{"formula": "β-lead tellurite", "xc": "DFT-r2SCAN", "remark": "signs depend on the cell's orientation", "piezo coefficient d14 [pC/N]": 1.9, "piezo coefficient d15 [pC/N]": 15.1, "piezo coefficient d31 [pC/N]": -7.7, "piezo coefficient d33 [pC/N]": 6.8}
{"formula": "CdZnSeS", "sg": "P3m1, trigonal", "xc": "DFT-r2SCAN", "remark": "signs depend on the cell's orientation", "piezo coefficient d15 [pC/N]": 7.4, "piezo coefficient d22 [pC/N]": 3.5, "piezo coefficient d31 [pC/N]": 2.4, "piezo coefficient d33 [pC/N]": -3.9}
{"formula": "RbBe2(BO3)F2", "sg": "R32", "xc": "DFT-r2SCAN", "remark": "signs depend on the cell's orientation", "piezo coefficient d11 [pC/N]": 0.2, "piezo coefficient d14 [pC/N]": -1.3}